Computed values

Mg₃ZnCd₆S₂Te₈ (P1); GW (G₀W₀@PBEsol); computed band gap Eg: 1.58 eV
MnCo2Ge (Fm-3m), Ni substituting for Mn, 1 in 8; r2SCAN+rVV10; substitution energy E_sub: 0.76 eV
intermetallic Nb₂CrMn (P4/mmm), neutral missing Mn atom (VMn), 32-atom cell; DFT (r2SCAN); DOS near EF (about ±0.4 eV): 0.788 states/eV per atom
Zr₇TaC₄N₄ (Pm), neutral O interstitial (Oᵢ), 32-atom cell; DFT (r2SCAN); DOS near EF (about ±0.4 eV): 0.259 states/eV per atom
Mg3RhPd2Ga3 (P-62m), Cd substituting for Mg, 1 in 9; DFT (r2SCAN); substitution energy E_sub: 0.65 eV
intermetallic CaYPd₄Al₂(112̄0) surface (P6̄m2), 4.3 Å film; hybrid DFT (HSE06); computed band gap Eg: 0.00 eV
La₂Fe₂P₂N (C2/m); r2SCAN+rVV10; DOS near EF (about ±0.2 eV): 0.684 states/eV per atom
strontium lanthanum manganese oxide Sr₂LaMn₂O₇ (I4/mmm), neutral missing O atom (VO) (site 2 of 3), 48-atom cell, from the pure elements; hybrid DFT (HSE06) (remark: doubtful: it includes the strain energy of another functional's geometry); E_f: 3.71 eV